Ti2TaSb (#123) by hybrid DFT (HSE06) -> density of states within about 0.2 eV of the Fermi level 0.531 states/eV per atom, mean Fermi velocity 4.976 10⁵ m/s
MnFe2Si (Fm-3m), +2.4% shear strain between [110] and [001] by v2-sregTM -> density of states within about 0.2 eV of the Fermi level 0.977 states/eV per atom, mean Fermi velocity 1.321 10⁵ m/s, spin polarisation near the Fermi level 99.11 %, largest spin moment on one atom 2.425 μB
Au (Fm-3m), -1.5% biaxial strain in the (111) plane by DFT (LDA) -> density of states within about 0.2 eV of the Fermi level 0.278 states/eV per atom, mean Fermi velocity 13.56 10⁵ m/s, Drude plasma energy (mean over directions) 9.061 eV, Drude plasma energy (in the basal plane) 9.117 eV, Drude plasma energy (along c) 8.950 eV, resistivity times mean free path, ρλ (mean over directions) 8.226 10⁻¹⁶ Ω m²; vs measured: unstrained Au (Fm-3m): plasma energy 8.83 eV (optical constants), plasma energy 8.7 eV, plasma energy 9.1 eV (Drude plasma energy)
BaCu2In (#166) by optB88-vdW -> density of states within about 0.2 eV of the Fermi level 0.605 states/eV per atom, mean Fermi velocity 5.015 10⁵ m/s
CoPdSi2 (Pmc21), on the lattice of IrPdSi2 by DFT-PBEsol -> density of states within about 0.2 eV of the Fermi level 0.304 states/eV per atom
Au2AgSb2Sn (#115) by hybrid DFT (HSE06) -> density of states within about 0.2 eV of the Fermi level 0.270 states/eV per atom
delta′-Ti2N, -3% (100) biaxial strain by hybrid DFT (HSE06) -> density of states within about 0.2 eV of the Fermi level 0.315 states/eV per atom, energy relative to the unstrained cell 31.20 meV/atom, mean in-plane stress, positive in tension -13.56 GPa
BaBi (#12) by hybrid DFT (HSE06) -> density of states within about 0.2 eV of the Fermi level 0.141 states/eV per atom